Calculated properties

Calculations on Pt on Zr's site in HfZrO4 (space group P-1) (an ordered alloy, with the pure elements as reservoirs) with hybrid DFT (HSE06) (remark: a hybrid suits this metal reservoir poorly; not checked against measurements) yield a midgap formation energy of 10.44 eV, a most stable charge state with the Fermi level at midgap of 0.00 e, a formation energy (charge +2, Fermi level at VBM) of 9.28 eV, a formation energy (charge +1, Fermi level at VBM) of 9.60 eV, a formation energy (charge 0, Fermi level at VBM) of 10.44 eV and a formation energy (charge -2, Fermi level at VBM) of 16.35 eV.

With RPBE//rev-vdW-DF2, we obtain for Zn(C2H5)2 adsorbed on the Ir(111) surface with 3.1 preadsorbed acetylacetonate ligands per nm² (1.61 nm² cell, acac: acetylacetonate) (remark: the layer has a lower arrangement that the search missed; the search may have missed a lower arrangement of the layer; a rough estimate, and no saddle) a penetration barrier through the adlayer, relative to the gas-phase molecule of 0.81 eV.

With PBEsol on HSE06 geometries, we obtain for Mg on Al's site next to Si on Al's site in alpha-Al2O3 (space group R-3c) (charge -1, spin 1/2, about C1 symmetry, nucleus: O with 3 Al at 1.79 to 1.92 Å, 2.32 Å from the atom with the most spin) (remark: this charge is never the stable one) a ¹⁷O Fermi contact term of -87.7 MHz, a ¹⁷O dipolar hyperfine coupling T (A∥ = a_iso + 2T) of -10.2 MHz, a C_Q(¹⁷O) of 2.08 MHz and an atomic spin population (Voronoi partitioning) of 0.079 electrons.

Calculations on the reactant complex of the gas-phase oxidative addition Cu(acac) + Si2H6 → Cu(SiH3)2(acac) (singlet; acac: acetylacetonate) with PBE0-D3(BJ)//ωB97X-D3(BJ) (remark: not checked against measurements) yield an enthalpy change from the free reactants at 298 K of -94.0 kJ/mol.

Calculations on C-site Sc in 4H-CSi (4H polytype, Sc on the hexagonal C site and relaxed off it, q = +3, 2 unpaired electrons, resembling an interstitial next to a vacancy) with DFT-PBEsol (remark: from a small supercell, whose images affect the defect strongly) yield a d(Sc–C) for the 2 closest C neighboring Sc or its starting site of 2.17 Å, a Sc–C stretching force constant for the 2 nearest C atoms among the neighbors of Sc and of its initial site of 7.7 eV/Å², a closest Sc···Si contact distance among Si atoms adjacent to Sc or to its site before relaxation of 2.32 Å, a Sc–Si bond-stretching force constant (closest Si atom among the neighbours of Sc and of its original site) of 12.9 eV/Å², an interatomic distance between Sc and the 3rd through 4th nearest of the carbon atoms neighboring it or its unrelaxed position of 2.42 Å and a Sc–C bond-stretching force constant (3rd to 4th closest C atoms among the neighbours of Sc and of its original site) of 2.3 eV/Å².

Calculations on an extra Ir atom in amorphous SiOₓ with x = 1.5 (mean over cells' lowest sites) with PBEsol on r²SCAN geometries (remark: not checked against measurements; the glass is a bond-switching model; inside a band) yield an ε(+/3+) − E_v of -1.02 eV.

Calculations on an O atom (in C4H10AlO; bonded to C and Al, and to Al of the surface) of the adsorbed product of the step AlMe2(OiPr) → AlMe(OiPr)* + Me* on Al(111) (clean surface) (adsorption density 0.91 nm⁻²) with PBEsol ΔSCF on r²SCAN+rVV10 geometries (remark: not checked against measurements; the product may have lower forms) yield a core-level O 1s binding-energy shift (relative to O bonded to C and Al in gaseous AlMe2(OiPr), after adding the adsorbate-free surface's work function) of -0.47 eV.

Calculations on [VF3(OH)(H2O)2]⁻ dissolved in water (geometry: octahedral, multiplicity: 3) with ωB97M-V/SMD//B3LYP-D4 with 12 explicit outer waters yield a net IAO charge on the outer-sphere waters of -0.22 e.

With hybrid DFT (HSE06), we obtain for a defect pair of Hf-site Sn and Hf-site W in monoclinic HfO2 (charge 0, spin 1, about C1 symmetry, nucleus: Sn with 7 O at 2.03 to 2.35 Å, part of the defect, 3.41 Å from the atom with the most spin) (remark: the isotropic part lacks core polarization) a smallest-magnitude principal value of the ¹¹⁹Sn hyperfine tensor of -403 MHz, an A(¹¹⁹Sn) principal value (middle in magnitude) of -403 MHz and an A(¹¹⁹Sn) principal value (largest in magnitude) of -416 MHz.

Calculations on a N-on-B antisite in BN (space group #216) (charge -1, spin 1/2, about Cs symmetry, nucleus: N with 2 N at 1.43 Å, part of the defect, 1.9 Å from the atom with the most spin) with hybrid DFT (HSE06) yield an isotropic part of the nitrogen-14 hyperfine tensor of 294 MHz, a ¹⁴N anisotropic hyperfine constant b (A∥ = a + 2b) of 18.6 MHz, a ¹⁴N nuclear quadrupole coupling constant of -8.73 MHz, a quadrupole asymmetry parameter of 0.51, an atomic spin population (Voronoi partitioning) of 0.405 electrons and a s-projected spin magnetization within the atom's PAW sphere of 0.093 electrons.

With rev-vdW-DF2//r²SCAN+rVV10, we obtain for the reaction PH3(g) → PH2* + H* (dissociative adsorption) at two neighbouring top atoms (bare C and bare C) on otherwise H-passivated C(111) diamond surface (in-plane supercell area 0.88 nm²) (remark: r2SCAN+rVV10 missed its lab check on barriers; a spin crossing wasn't calculated; a structure isn't fully relaxed; its electronic state is in doubt) a transition-state energy relative to the separated reactants of -0.30 eV.

With r²SCAN on HSE06 geometries, we obtain for a defect pair of Hf-site La and an O vacancy in hafnon (HfO4Si) (charge -2, spin 1/2, about Cs symmetry, nucleus: Hf with 7 O at 2.10 to 2.28 Å, with the most spin) (remark: hardly checked against measurements for such a metal; the orbital term is left out, and may be large; the isotropic part lacks core polarization) a Hf-177 isotropic HFCC of 168 MHz and a ¹⁷⁷Hf anisotropic hyperfine parameter b (A∥ = a + 2b) of 12.0 MHz.

With PBE0-D3(BJ)/SMD//B3LYP-D4, we obtain for the aqueous oxidation of the Si-H bond of SiH-H on an edge of a ten-atom cage cut from silicon and capped with H, as on a (100) face (a cluster model of silicon) by ClO⁻ (3 more waters included explicitly, 1 mol dm⁻³ etchant, oxidation proceeds stepwise) (remark: this method missed its lab check; in ωB97M-V/SMD it lies below a neighboring minimum, so is no barrier from that side) a Gibbs free energy change at 25 °C from the separated reactants to transition state 1 (Si-O bond-forming step) of 49.4 kJ/mol.

Calculations on an O atom (bonded to 2 In and 1 Ga at 1.81 to 2.12 Å) in amorphous mixed oxide of indium, gallium and zinc in the atomic proportions 1:1:2 (defect-free, melt-quenched sample 8) with LAK on r²SCAN geometries (remark: such values missed their lab check; a learned potential made the glass) yield an oxygen-17 quadrupolar coupling C_Q of 4.48 MHz.

With DFT (r2SCAN), we obtain for an In atom (bonded to 5 O; 2.96 Å from the defect) at an O vacancy holding one H (charge +1; as H on metal; the missing O was bonded to 3 In; nearest metals In at 2.1 Å, In at 2.2 Å, In at 2.2 Å, In at 3.0 Å and In at 3.5 Å) in amorphous mixed oxide of indium, gallium and zinc in the atomic proportions 4:1:1 (remark: such values missed their lab check, which had only other elements; a learned potential made the glass) a ¹¹⁵In nuclear quadrupole coupling constant (C_Q) of -165 MHz and a η (EFG) of 0.30.

With DD-PBE0 on HSE06 geometries, we obtain for a defect pair of O-site Cl and Zr-site Sc in monoclinic O2Zr (charge -1, spin 1/2, on the O site with 3 Zr at a mean 2.09 Å, about C1 symmetry, nucleus: Zr with 7 O at 2.05 to 2.30 Å, 3.29 Å from the atom with the most spin) (remark: not checked against measurements) a ⁹¹Zr nuclear quadrupole coupling constant (NQCC) of -21.1 MHz.